Calculated properties

- cubic copper (Cu) [Fm-3m], P adatom on the (111) surface, unreconstructed, with the A step (close-packed, with a square microfacet), on the vicinal (557) surface with terraces 12.4 Å wide, one P per 7.6 Å of step: RPBE on rescaled PBEsol geometries (remark: the same calculation in r2SCAN+rVV10 missed its lab check) terrace-to-step segregation energy (lowest-energy site on each, positive for enrichment at steps) 0.78 eV, change in step energy per unit length on moving P from the terrace to the step -100 meV/Å, log₁₀(θ<sub>step</sub>/θ<sub>terrace</sub>) for the most favorable step and terrace sites in the dilute Boltzmann limit at 25 °C 13.2, log₁₀(θ<sub>step</sub>/θ<sub>terrace</sub>) for the most favorable step and terrace sites in the dilute Boltzmann limit at 200 °C 8.3, log₁₀(θ<sub>step</sub>/θ<sub>terrace</sub>) for the most favorable step and terrace sites in the dilute Boltzmann limit at 400 °C 5.8
- hexagonal ruthenium (Ru) [P6<sub>3</sub>/mmc], B adatom on the (0001) surface, unreconstructed, with the A step (close-packed, with a square microfacet), on the vicinal (01-19) surface with terraces 10.5 Å wide on average, between A and B steps in turn, one B per 8.1 Å of step: RPBE on rescaled PBEsol geometries (remark: the same calculation in r2SCAN+rVV10 missed its lab check) terrace-to-step segregation energy (lowest-energy site on each, positive for enrichment at steps) 0.71 eV, change in step energy per unit length on moving B from the terrace to the step -87 meV/Å, log₁₀(θ<sub>step</sub>/θ<sub>terrace</sub>) for the most favorable step and terrace sites in the dilute Boltzmann limit at 25 °C 12.1, log₁₀(θ<sub>step</sub>/θ<sub>terrace</sub>) for the most favorable step and terrace sites in the dilute Boltzmann limit at 200 °C 7.6, log₁₀(θ<sub>step</sub>/θ<sub>terrace</sub>) for the most favorable step and terrace sites in the dilute Boltzmann limit at 400 °C 5.3